Computed values

GGA-PBEsol run on PbGeC2 [P3m1] finished: bulk modulus = 130 GPa
SevenNet-l3i5+D3(BJ) (machine-learned potential) run on LuYTa2O8 [C2] finished: bulk modulus = 159 GPa
DFT-LDA run on 2H-gallium(II) sulfide finished: bulk modulus = 39 GPa [lab value: bulk modulus 37 GPa]
CHGNet 0.3.0 (machine-learned potential) run on Mg3Cd [Pm-3m], in the unit cell of Mg3Tm finished: bulk modulus = 22 GPa
PET-OMat-S (machine-learned potential) run on MgCd4S5 [I-4m2] finished: bulk modulus = 54 GPa
SevenNet-l3i5+D3(BJ) (machine-learned potential) run on Hf2SnSiO8 [I-4m2] finished: bulk modulus = 202 GPa
PET-OMAD-S (machine-learned potential) run on MgHg2N2 [P-3m1] finished: bulk modulus = 112 GPa
rev-vdW-DF2 run on B1 cadmium telluride finished: bulk modulus = 48 GPa [lab value: bulk modulus 68.7 GPa (6-coordinate, high-pressure phase)]